{"compound": "Zr4Ru7Ge6", "space_group": "No. 229", "system": "V_Zr[0] center, supercell of 34 atoms", "method": "r²SCAN+D3(BJ)-ATM", "density of states within about 0.4 eV of the Fermi level [states/eV per atom]": 0.628}
{"compound": "Hf2TiSe4Te2", "system": "V_Se[0] center (site 2 of 4) in a sheet, supercell of 27 atoms", "method": "r²SCAN", "height between the outermost atoms [Å]": 3.505, "mean outward shift of the defect site's first shell of neighbours [Å]": 0.332, "largest shift of a host atom [Å]": 0.358}